Ru-for-Cu substitution at the Al-terminated θ-CuAl₂(001) ∥ 2L graphene CSL interface (one solute in every 1.08 nm², 3:20 surface cells coincident, 15° twist, graphene lattice strained by 3.5% and -0.4%) was studied in RPBE+D4 (remark: the same calculation in r2SCAN missed its lab check; an idealized interface, with no sites tried inside the graphene; its dispersion energy is unsure; its electronic state is unsure), where its solute-induced change in the work of separation per solute atom in the Rice-Wang model, solute on the CuAl₂ side after fracture (negative = embrittling) equals 0.02 eV.
Within LC-ωPBE-D3(BJ)/SMD//B3LYP-D4, the aqueous cleavage of the Si-H bond of Si(OSiH3)(SiH3)2-H (a cluster model of silicon's native oxide) by acid hydrolysis with H3O⁺ (direct reaction in 1 M etchant without forming an adduct, 3 extra explicit solvent waters) (remark: this method missed its lab check; the change with temperature is unreliable; a structure keeps a stray imaginary mode; probably too high, as the hydronium must stay beside the bond) is found to have a log₁₀(k_TST/s⁻¹) per bond (80 °C, [etchant] = 1 M) of -7.8 and a log₁₀(k_TST/s⁻¹) per bond (160 °C, [etchant] = 1 M) of -5.8.
W on C's site at the Lomer edge dislocation in C [Fd3̄m, no. 227] (Burgers vector 1/2⟨110⟩, line along ⟨110⟩, glide plane (001), core structure: 5/7 ring, one defect per 10.1 Å of line) was studied in r2SCAN meta-GGA (remark: this method missed its lab check in Si; the crystal between the cell's cores is strongly sheared), where its E_b to the dislocation (E_b > 0 attractive), E_F − E_VBM = 0.05 eV equals 8.05 eV and its E_b to the dislocation (E_b > 0 attractive), E_F − E_VBM = 3.5 eV equals 9.46 eV.
Within r²SCAN on HSE06 geometries, the (Bi(Si)–C(Si)) defect complex in Si (charge 0, spin 1/2, about C3v symmetry, nucleus: Bi with 1 C at 2.60 Å and 3 Si at 2.65 Å, part of the defect, 2.6 Å from the atom with the most spin) (remark: the isotropic part lacks core polarization) is found to have a ²⁰⁹Bi isotropic hyperfine parameter a of 7005 MHz and a b for ²⁰⁹Bi (A∥ = a + 2b) of 22.1 MHz.
zinc interstitial in amorphous Zr₂Al₂O₇ (charge state q = 0, lowest-energy site per supercell, averaged over supercells) was studied in r²SCAN+rVV10 on r²SCAN geometries (remark: not checked against measurements; a learned potential made the glass; charge or spin leaves the guest in some cells), where its insertion energy relative to bulk Zn equals 1.87 eV and its solution energy (atomic Zn reference) equals 0.18 eV.
Within PBEsol ΔSCF on HSE06 geometries, an Al atom (bonded to 3 O at 1.81 to 1.91 Å and 1 Al at 2.48 Å; 1.9 Å from the defect's centre; 5.0 Å into the amorphous Al2O3 from the interface at the C face (000-1) of 4H-SiC) at an O vacancy (charge 0; 5.3 Å into the amorphous Al2O3 from the interface at the C face (000-1) of 4H-SiC) in a stack of Al2O3 on 4H-SiC(0001) (remark: atoms' shifts narrowly missed their lab check; one small model of the interface; the frozen core made Al's shifts 12% off in test molecules) is found to have an Al 2p binding energy shift relative to the average inside the defect-free amorphous Al₂O₃ of -0.70 eV, an Al 2p ΔBE (initial-state part, ref. mean BE inside a-Al₂O₃ without the defect) of -0.20 eV and an Al 2p binding energy shift arising from final-state effects, relative to the average line inside the amorphous Al₂O₃ in the absence of the defect of -0.50 eV.
the elementary step CH₃CH(CH₃)OH* → CH₃CH(CH₂)OH* + H* on Cl-covered Rh(111) with 6.0 preadsorbed Cl atoms per nm² (slab cell with a surface area of 1.01 nm²) was studied in harmonic transition-state theory on RPBE//rev-vdW-DF2 (remark: may be too fast, as any rise to the separated fragments isn't counted; the reactant is unbound in this method, so this means little), where its log10 of the rate constant of the forward reaction in s⁻¹ at 200 °C equals 0.7, its log10 of the rate constant of the forward reaction in s⁻¹ at 300 °C equals 2.6 and its log10 of the rate constant of the forward reaction in s⁻¹ at 400 °C equals 3.9.
AlAs (F-43m) with Ge on 6.25% of the Al sites (1.4×10²¹ cm⁻³) (periodic array of neutral dopants, at the undoped r2SCAN lattice, no spin-orbit coupling) was studied in HSE06 on r²SCAN geometries (remark: not checked against measurements), where its energy shift of the top of the valence band on doping, with the cores of the host atoms lined up equals -0.033 eV, its unfolded weight at the valence band edge E_v equals 99 %, its atom-projected weight of Ge at the valence band edge E_V equals 1.5 %, its spin splitting at the top of the valence band (E_minority − E_majority) equals 0.028 eV, its ΔE_CBM (doped minus undoped, host cores aligned) equals -0.043 eV and its spectral weight retained by the conduction band edge equals 99 %.
Within vdW-DF2, N atom adsorbed on the clean Re(0001) surface (areal density of adsorbates: 0.95 nm⁻²) is found to have a minimum N-Re distance between adsorbate N and surface Re of 1.99 Å.
the gas-phase reaction TiCl₄ + CH₃SH → Ti(CH₃S)Cl₃ + HCl was studied in ωB97X-D3(BJ), where its internuclear separation of the reacting Ti–Cl bond in the first reactant equals 2.16 Å, its Mayer bond order of the first reactant's reacting titanium–chlorine bond equals 1.20, its net charge on the Ti atom in reactant 1 by Hirshfeld partitioning equals 0.42 e, its H–S interatomic distance for the bond undergoing reaction in the second reactant equals 1.34 Å and its Mayer bond order of the reacting H-S bond in the second reactant equals 0.98.
Within r2SCAN meta-GGA, an H atom (of a hydroxyl; nearest O at 0.983 and 1.79 Å; its O has In at 2.06 Å (which has 6 O), In at 2.42 Å (5 O)) at interstitial H (charge +1; as a hydroxyl; nearest metals Ga at 2.4 Å, In at 2.6 Å, Zn at 2.9 Å, In at 3.1 Å and In at 3.2 Å) in amorphous oxide with a metal composition of In:Ga:Zn = 5:1:6 (remark: such values missed their lab check, which had only other elements; a learned potential made the glass) is found to have a ²H quadrupole coupling constant C_Q of 0.235 MHz and an EFG asymmetry parameter η of 0.08.
Within r²SCAN-D4/SMD//B3LYP-D4, the aqueous reaction Ga(OH)₂(H₂O)-OSi(OH)₃ + H₃PO₄ (Ga–O cleavage, Ga silicate cluster model) (3 additional explicit waters, etchant concentration 1 mol/L, via initial coordination of the entering group to the metal) (remark: this method missed its lab check; includes the metal's uptake of water; the metal may hold too few waters; forms with a further bridge, which can be much lower, were left out) is found to have a ΔG(separated reactants → reactant complex) at 25 °C of -35.1 kJ mol⁻¹, a free-energy difference at 25 °C (first intermediate, with the bond intact and a non-water entering group attached to the metal, minus separated reactants) of -10.7 kJ mol⁻¹, a G_rel of the 2nd TS (H transfer, 25 °C, reference: reactants at infinite separation) of -14.3 kJ mol⁻¹, a Gibbs free energy of the second intermediate (bond intact, new non-water ligand on the metal) relative to the separated reactants at 25 °C of -50.6 kJ mol⁻¹, a G(INT3) − G(separated reactants) at 25 °C with the bond intact and a new non-water group bound to the metal of -37.2 kJ mol⁻¹ and a ΔG(isolated reactants → Ga–O cleavage TS4) at 25 °C of -22.2 kJ mol⁻¹.
Within r2SCAN meta-GGA, the (Y(Hf)–Liᵢ) defect complex in monoclinic HfO₂ [P2₁/c, no. 14] (charge 0, atom: Li with 5 O at 1.82 to 2.15 Å and 3 Hf at 2.43 to 2.85 Å, part of the defect) is found to have a QTAIM atomic charge of Li in the ground state of 0.82 e.
Within HISS, interstitial hydrogen close to the interface of o-HfO₂(100) with amorphous SiO₂ (6.1 Å deep on the o-HfO₂ side of interface 2, +1 charge state bonded to 1 O, -1 charge state bonded to 2 Hf) (remark: one site in one model; a metastable level in HSE06; the H stays a proton, with its electrons on the stack's own atoms; the same calculation in HSE06 missed its lab check) is found to have an ε(0/-1) − E_VBM (orthorhombic HfO₂) of 2.92 eV.
Within RPBE on r²SCAN+rVV10 geometries, a shorted capacitor of polar (Pca21) Hf0.5Zr0.5O2 (001) between Ti-ended TiN(111) electrodes (8 cation planes thick, ordered alloy, rock-salt TiN strained to fit the film, abrupt single-domain model, polarization counted from cubic fluorite, with 1/2 H added for each outermost cation at its top interface) (remark: not checked against measurements) is found to have a difference in electron barrier height averaged over both contacts (upward minus downward polarisation) of 0.49 eV and a ΔE (P_up state minus P_down state) of -0.14 J/m2.
Within DFT (PBEsol), polar Pca2₁ ZrO₂ containing La on 6.25% of cation sites together with compensating O-site vacancies on 1.56% of O sites (epitaxial constraint: polar phase (111), biaxial strain 0%, orientation of lowest energy for this phase, 1 SQS, Zr₃₀La₂O₆₃) (remark: not checked against measurements) is found to have a pseudocubic lattice parameter, shortest axis of 5.078 Å, an intermediate pseudo-cubic cell parameter of 5.122 Å and a longest pseudocubic lattice constant of 5.281 Å.